First-principles data

GGA-PBE predicts that the (11-20) surface plane of BiSb3 (No. 160) (6.6 Å slab) (remark: doubtful: it includes the strain energy of another functional's geometry) has a surface energy of 0.45 J/m².
r²SCAN predicts that the (110) surface plane of zinc-blende Si0.5Ge0.5 (No. 216) (H-terminated 21.8 Å slab) has an electron affinity of 3.56 eV.
PET-MAD-S 1.6 (machine-learned potential) predicts that AlGe10Si (No. 1) (near configuration) has an interaction energy of the pair (negative for attraction) of 0.756 eV.
PBE+D4 gives a neutral S antisite on the Se site (S_Se) in ordered CdS0.5Se0.5 (No. 123) (32 atoms per supercell, pure elements as reference) a defect formation energy of -0.37 eV.